DFT results

SrZnO2 [P3121] | r²SCAN | high-frequency relative permittivity 3.64 | lattice contribution to the permittivity ε_latt 10.6 | optical refractive index 1.91 | birefringence 0.006 | sub-bandgap reflectance 0.097 | high-frequency polarizability α∞ 6.78 Å³ per formula unit
Ag2F8Mg3 [C2/m] | r²SCAN | low-frequency dielectric constant 5.5
CuGe2P3 [Imm2] | r²SCAN | αV/3 at room temperature 7.1 10⁻⁶/K | average linear CTE (300–1000 K) 8.0 10⁻⁶/K | full-QHA average linear expansion coefficient α at room temperature 7.3 10⁻⁶/K | average Gruneisen parameter at room temperature 0.98 | isochoric temperature derivative of pressure at room temperature 1.8 MPa/K | zero-point volume expansion 0.55 % of volume [observed: CuGe2P3 (E1, F-43m): linear thermal expansion coefficient 8.21 10⁻⁶/K]
FLa3N4Si [Pnma] | r²SCAN | one-dimensional rms displacement of La atoms at 0 K 0.033 Å | one-dimensional rms displacement of Si atoms at 0 K 0.040 Å | one-dimensional rms displacement of N atoms at 0 K 0.060 Å | one-dimensional rms displacement of F atoms at 0 K 0.069 Å